First-principles data

r2SCAN predicts that a Hg substitutional on In (Hg<sub>In</sub>) in L12 Ag<sub>3</sub>In (1 out of 8) (remark: doubtful) has an average DOS within approximately ±0.4 eV of the Fermi level of 0.301 states/eV per atom.